Computed values

With DFT (r2SCAN), we obtain for Ga3P2As (P3m1) (+3% biaxial strain in the (0001) plane) a perpendicular strain ε⊥ along the (0001) normal of -1.167 %.

With DFT (r2SCAN), we obtain for ScPt2Ag (P4/mmm) a unit-cell parameter a of 4.109 Å, a cell length c of 3.863 Å, a volumetric mass density of 13.82 g/cm^3, an average nearest-neighbour interatomic distance of 2.820 Å and an average nearest-neighbor distance around Pt (CN = 12) of 2.848 Å.

With PET-OMat-S (machine-learned potential), we obtain for rhombohedral Ba2 Rh2 Zn1 (R-3m, no. 166) a second-order elastic constant C11 of 69.46 GPa, a second-order elastic constant C12 of 28.78 GPa, a second-order elastic constant C13 of -1.04 GPa, a second-order elastic constant C33 of 19.01 GPa and a second-order elastic constant C44 of -1.06 GPa.

Calculations on tetragonal Al1 Mg1 Zr2 (P4/mmm, no. 123) with DFT (r2SCAN) yield a (ρλ)_ab of 10.20 10⁻¹⁶ Ω m² and a ρλ along the c-axis of 18.64 10⁻¹⁶ Ω m².

Calculations on orthorhombic Be1 Hg1 Se3 Zn1 (Imm2, no. 44) with DFT (PBEsol) yield an average volume per atom of 22.3 A^3/atom.

Calculations on cubic Ir1 Sb2 (Fm-3m, no. 225) with HISS+SOC yield a N(E) within ~0.2 eV of EF of 0.380 states/eV per atom and a mean Fermi speed of 7.907 10⁵ m/s.

With DFT (r2SCAN), we obtain for NaHClBr (Cm) (remark: doubtful: two programs disagree under PBEsol) a minimum first-shell coordination distance d_min of Cl of 1.430 Å and a longest center-to-vertex distance in the Cl coordination polyhedron of 1.430 Å.

With PET-OMAD-S (machine-learned potential), we obtain for monoclinic C4 Ti2 V3 (C2/m, no. 12) (12 GPa) a frequency of the lowest Γ-point optical mode (negative values denote imaginary frequencies) of 197.8 cm⁻¹.